When Ba4AsSBr2 [No. 10] is calculated with r2SCAN+rVV10, the net magnetization is 0.00 Bohr magnetons per atom. When Y2O2(CN2) [No. 164] is calculated with rev-vdW-DF2, the net magnetization is 0.00 Bohr magnetons per atom. We ran HSE06+D3 on ScSb3Te6 [P21/m] and found that its net magnetization is 0.00 Bohr magnetons per atom. We ran r2SCAN+rVV10 on the magnesium indium gallium telluride MgInGaTe4 [No. 82] and found that its net magnetization is 0.00 Bohr magnetons per atom. We ran r2SCAN on the hafnium germanide Hf5Ge3 [No. 193] and found that its net magnetization is 0.00 Bohr magnetons per atom. We ran HSE06+D3 on La2TeS2 [P-3m1] and found that its net magnetization is 0.00 Bohr magnetons per atom. We ran r2SCAN on Cd2AsI [No. 122] and found that its net magnetization is 0.00 Bohr magnetons per atom. When the Sc-Ti-Sn compound ScTiSn [No. 129] is calculated with r2SCAN, the net magnetization is 0.00 Bohr magnetons per atom. When Ruddlesden–Popper Ba3Zr2O7 is calculated with r2SCAN+rVV10, the net magnetization is 0.00 Bohr magnetons per atom. When the potassium calcium fluoride KCaF3 [No. 62] is calculated with r2SCAN, the net magnetization is 0.00 Bohr magnetons per atom. When Ti2V(PO4)3 [No. 161] is calculated with r2SCAN+U (remark: the magnetic order is undecided), the net magnetization is 0.00 Bohr magnetons per atom. We ran r2SCAN on the zinc hafnium telluride ZnHfTe [No. 129] (remark: the magnetic order is undecided) and found that its net magnetization is 0.17 Bohr magnetons per atom. We ran HSE06 on the cadmium beryllium telluride Cd3BeTe4 [No. 215] and found that its net magnetization is 0.00 Bohr magnetons per atom. We ran r2SCANh on luzonite (Cu3AsS4) and found that its net magnetization is 0.00 Bohr magnetons per atom. We ran optB86b-vdW on Sr2NCl [No. 166] and found that its net magnetization is 0.00 Bohr magnetons per atom. When PbGe(BO3)2 [No. 148] is calculated with r2SCAN, the net magnetization is 0.00 Bohr magnetons per atom. We ran r2SCAN+D4 on Te2O3F2 [P-1] and found that its net magnetization is 0.00 Bohr magnetons per atom. When Ga4Se3S2 [No. 12] is calculated with r2SCAN+rVV10, the net magnetization is 0.00 Bohr magnetons per atom. When MgCdSn2P4 [I-4] is calculated with HSEsol, the net magnetization is 0.00 Bohr magnetons per atom. When the Mg-Ag-Sn compound MgAg2Sn [No. 225] is calculated with r2SCAN, the net magnetization is 0.00 Bohr magnetons per atom. We ran r2SCAN on the Ca-Mg-Cu compound CaMg4Cu2 [No. 136] and found that its net magnetization is 0.00 Bohr magnetons per atom. When the Sc-Rh-Sn compound ScRh2Sn2 [No. 129] is calculated with r2SCAN, the net magnetization is 0.00 Bohr magnetons per atom. We ran r2SCAN+rVV10 on SiS [No. 36] and found that its net magnetization is 0.00 Bohr magnetons per atom. When SrGa2As2O7 [No. 62] is calculated with r2SCAN, the net magnetization is 0.00 Bohr magnetons per atom. We ran revTPSS on the Mo-Zn compound MoZn3 [No. 221] and found that its net magnetization is 0.00 Bohr magnetons per atom. We ran r2SCAN+rVV10 on D019 Ti3In [P63/mmc] and found that its net magnetization is 0.00 Bohr magnetons per atom. We ran r2SCAN on the V-Ir compound VIr5 [No. 123] and found that its net magnetization is 0.00 Bohr magnetons per atom. We ran r2SCAN on wurtzite-stannite Cu2ZnSiSe4 and found that its net magnetization is 0.00 Bohr magnetons per atom. We ran r2SCAN on the zirconium tin oxide Zr3SnO [No. 63] and found that its net magnetization is 0.00 Bohr magnetons per atom. We ran r2SCAN+U on the copper manganese oxide Cu6Mn9O20 [No. 8] and found that its net magnetization is 0.83 Bohr magnetons per atom. When Sc4Cr2O9 [P-3c1] is calculated with r2SCAN, the net magnetization is 0.00 Bohr magnetons per atom. When the titanium vanadium oxide TiV2O4 [No. 74] is calculated with r2SCAN+U, the net magnetization is 0.00 Bohr magnetons per atom.